DFT results

With r2SCAN+D3(BJ)-ATM, we obtain for Ba₃OS₂ (space group P3̄m1) (P-3m1 order with 33% unlike pairs) a volume of 28.3 Å³/atom.
With PET-OMat-S (machine-learned potential), we obtain for Mg6BiSbN (space group F-43m) (+2% biaxial strain in the (001) plane) a volume of 20.6 Å³/atom.
With HSE, we obtain for Ti8Ru3Cu5 (space group P4mm) a volume of 14.4 Å³/atom.
Calculations on Sr₃Hg₂P₄ (space group C2/m) (+3% biaxial strain in the (010) plane) with vdW-DF3-opt2 yield a volume of 25.4 Å³/atom.
Calculations on SrScAg2Ga2 (space group P-3m1) (+2.25% uniaxial strain along [0001]) with optB86b-vdW yield a volume of 22.2 Å³/atom.
With r²SCAN, we obtain for TaRuN (space group P4/nmm) a volume of 12.0 Å³/atom.
With GGA-PBEsol, we obtain for Fr₃NaBrCl₃ (space group Amm2) a volume of 39.4 Å³/atom.
With Stillinger-Weber (force field), we obtain for Cd₃S₂Te (space group Cm) (Cm order) a volume of 27.6 Å³/atom.